Task: estimate the DFT (PBE) result for NiLa2O4 in No. 69 (+4.5% shear, axes [110] and [001]).
Answer: mean distance to the nearest neighbour 2.139 Å, shortest distance from La to its first shell of neighbours 2.332 Å and longest distance from La to its first shell of neighbours 2.854 Å